First-principles data

Calculations on an F atom (bonded to Si of the surface; F-surface Si 1.58 Å) of reacted CF4 (split into CF2 (on N) and 2 × F (on Si)) on bare (0001) face of beta-Si3N4 (θ = 0.67 nm⁻²) with HSE06 ΔSCF on r²SCAN+rVV10 geometries (remark: its lab check passed, but had no case like this; the surface is metastable, as it has a lower form; other products may be lower) yield an EB(F 1s) (adsorbate-free surface E_vac = 0, calibrated to one experimental line) of 690.94 eV. Calculations on an F atom (bonded to Xe) of intact adsorbed XeF2 on (001)-oriented monoclinic HfO2 after surface hydroxylation (7.6 × 10¹⁴ OH/cm² in bridging sites) (θ = 0.95 nm⁻²) with r²SCAN ΔSCF on r²SCAN+rVV10 geometries (remark: its lab check passed, but had no case like this; at best metastable, as a reacted form is lower; less sure, as electrons probably drifted into a level that the hole pulls down) yield an EB(F 1s) (adsorbate-free surface E_vac = 0, calibrated to one experimental line) of 690.27 eV. Calculations on a surface F atom (bonded to Ta of the adsorbate; 0.9 Å above the adsorbate-free surface's top heavy atom) beside reacted Ta(NMe2)5 (split into C8H24FN4Ta (with F from the slab, with no bond to the surface) and C2H6N (on Si)) on Si(100)-(2×1), with one F on each dimer atom (coverage 0.85 per nm²) with HSE06 ΔSCF on r²SCAN+rVV10 geometries (remark: its lab check passed, but had no case like this; other products may be lower) yield an EB(F 1s) (adsorbate-free surface E_vac = 0, calibrated to one experimental line) of 689.73 eV. With PBEsol ΔSCF on r²SCAN+rVV10 geometries, we obtain for an F atom (bonded to 3 Zn of the surface) of reacted HF (split into F (on Zn) and H (on O)) on fluorinated wurtzite-phase ZnO(10-10) carrying 11.9 F/nm² (θ = 0.75 nm⁻²) (remark: its lab check passed, but had no case like this; the surface is metastable, as it has a lower form; other products may be lower) an EB(F 1s) (adsorbate-free surface E_vac = 0, calibrated to one experimental line) of 691.33 eV.